Calculated properties

r²SCAN run on Ni3In2Sb2 (space group #8), cobalt substituting for nickel (CoNi) (next to 3 In, 2 Ni and 3 Sb), 16.7% Co finished: average DOS within approximately ±0.4 eV of the Fermi level = 0.519 states/eV per atom
GGA-PBEsol run on Si5C (space group Imm2), (100) surface, 5.3 Å film finished: work function φ = 5.13 eV
LDA run on Nb3W3C5 (space group #8) finished: average DOS within approximately ±0.4 eV of the Fermi level = 0.405 states/eV per atom
AM05 run on 2H-molybdenum(IV) telluride, neutral vacancy on the molybdenum sublattice (VMo), under +1% of biaxial strain in the (0001) plane, 24-atom cell, Mo-rich (remark: doubtful: it includes the strain energy of another functional's geometry) finished: ΔEf = 3.07 eV